PBE run on BaPtSn in P6̄m2 finished: V/N = 30 Å³/atom